DFT results

We ran DFT (PBEsol) on orthorhombic lanthanum lutetium oxide ((001) biaxial strain, ε = +2%) and found that its E_strain is 8.452 meV atom⁻¹ and its average in-plane normal stress (+ tensile, − compressive) is 4.599 GPa.

We ran AM05 on trigonal magnesium germanium nitride in P3m1 (-3% strain along the [0001] axis, no transverse cell relaxation) and found that its E_strain is 9.925 meV atom⁻¹ and its σ_uniaxial (tensile > 0) is -8.686 GPa.

When cubic ordered Mg0.75Hg0.25S in P-43m ((110) biaxial strain, ε = +2%) is calculated with DFT (r2SCAN), the E_strain is 5.602 meV atom⁻¹ and the average in-plane normal stress (+ tensile, − compressive) is 1.920 GPa.

When tetragonal ordered Sn0.3Si0.7 in I-4m2 (-1.5% (001) biaxial strain, out-of-plane dimension fixed) is calculated with GFN1-xTB (tight binding), the E_strain is 5.953 meV atom⁻¹ and the average in-plane normal stress (+ tensile, − compressive) is -2.545 GPa.

When Nb3Au in Pm-3n (+1% biaxial strain in the (110) plane, other dimensions held) is calculated with PET-MAD-S 1.6 (machine-learned potential), the E_strain is 3.632 meV atom⁻¹ and the average in-plane normal stress (+ tensile, − compressive) is 3.211 GPa.

When trigonal Hf2N2S in P-3m1 (ε_[0001] = +0.75%, uniaxial) is calculated with DFT (r2SCAN), the E_strain is 0.576 meV atom⁻¹ and the σ_uniaxial (tensile > 0) is 1.830 GPa.

We ran PET-OMAD-S (machine-learned potential) on triclinic K2SnSe3 in P-1 ((001) biaxial strain, ε = -1%) and found that its E_strain is 0.439 meV atom⁻¹ and its average in-plane normal stress (+ tensile, − compressive) is -0.215 GPa.

When orthorhombic ordered Sn0.5Si0.5O2 in Cmmm ((001) biaxial strain, ε = -4.5%) is calculated with DFT (PBEsol), the E_strain is 59.29 meV atom⁻¹ and the average in-plane normal stress (+ tensile, − compressive) is -22.28 GPa.

When rhombohedral ordered Cd0.4Hg0.6Te in R3m ((0001) biaxial strain, ε = -3%) is calculated with r²SCAN+D3(BJ)-ATM+SOC, the E_strain is 14.95 meV atom⁻¹ and the average in-plane normal stress (+ tensile, − compressive) is -2.335 GPa.

When geikielite (MgTiO3) in R-3 (-3% uniaxial strain along [0001]) is calculated with rigid-ion Morse (force field), the E_strain is 7.270 meV atom⁻¹ and the σ_uniaxial (tensile > 0) is -7.336 GPa.

When tetragonal Ca4La4IrRu in I4/mmm ((001) biaxial strain, ε = +0.5%) is calculated with PET-OMat-S (machine-learned potential), the E_strain is 0.457 meV atom⁻¹ and the average in-plane normal stress (+ tensile, − compressive) is 0.408 GPa.

When orthorhombic beryllium silicon nitride ((001) biaxial strain, ε = -0.8%) is calculated with DFT (r2SCAN), the E_strain is 2.075 meV atom⁻¹ and the average in-plane normal stress (+ tensile, − compressive) is -5.065 GPa.

When monoclinic Ba2LaNbO6 in C2/m (ε_[100] = -2%, uniaxial) is calculated with PET-MAD-S 1.6 (machine-learned potential), the E_strain is 3.020 meV atom⁻¹ and the σ_uniaxial (tensile > 0) is -3.014 GPa.

When tetragonal B2NP in P-4m2 ((110) biaxial strain, ε = +1.2%) is calculated with vdW-DF2, the E_strain is 3.989 meV atom⁻¹ and the average in-plane normal stress (+ tensile, − compressive) is 5.911 GPa.

We ran DFT (LDA) on monoclinic Ag5Sn in C2 ((100) biaxial strain, ε = -3%) (remark: doubtful) and found that its E_strain is 15.25 meV atom⁻¹.

We ran rigid-ion Morse (force field) on Mg3Zn2O5 in R-3m (-0.8% biaxial strain in the (0001) plane) and found that its E_strain is 1.391 meV atom⁻¹ and its average in-plane normal stress (+ tensile, − compressive) is -3.025 GPa.

When 2H-barium nickelate in P6_3/mmc (ε_[0001] = -2%, uniaxial) is calculated with OFR2, the E_strain is 4.241 meV atom⁻¹ and the σ_uniaxial (tensile > 0) is -5.154 GPa.

When orthorhombic BaSrAg4Ge2Si2 in Amm2 ((001) biaxial strain, ε = +3%) is calculated with DFT (PBEsol) (remark: doubtful), the E_strain is 12.31 meV atom⁻¹.

We ran DFT (r2SCAN) on trigonal ordered MgS0.5Te0.5 in P3m1 (ε_[0001] = -2%, uniaxial) and found that its E_strain is 1.899 meV atom⁻¹ and its σ_uniaxial (tensile > 0) is -1.061 GPa.

We ran PET-OMat-S (machine-learned potential) on rhombohedral ScZnAlO4 in R3m (ε_[0001] = -1.2%, uniaxial) and found that its E_strain is 1.041 meV atom⁻¹ and its σ_uniaxial (tensile > 0) is -2.511 GPa.

When palladinite (palladium(II) oxide) (ε_[001] = +3%, uniaxial) is calculated with DFT (PBEsol), the E_strain is 5.783 meV atom⁻¹ and the σ_uniaxial (tensile > 0) is 5.244 GPa.

We ran DFT (PBEsol) on rutile stannic oxide in P4_2/mnm (ε_[110] = -1.5%, uniaxial) and found that its E_strain is 3.123 meV atom⁻¹ and its σ_uniaxial (tensile > 0) is -5.130 GPa.

We ran DFT (r2SCAN) on LiNbO3-type lithium tantalate ((0001) biaxial strain, ε = +4.5%) and found that its E_strain is 28.86 meV atom⁻¹ and its average in-plane normal stress (+ tensile, − compressive) is 9.303 GPa.

When rhombohedral Sr2PdCu in R3m (-3% (11-20) biaxial strain, out-of-plane dimension fixed) is calculated with CHGNet 0.3.0 (machine-learned potential), the E_strain is 8.555 meV atom⁻¹ and the average in-plane normal stress (+ tensile, − compressive) is -1.558 GPa.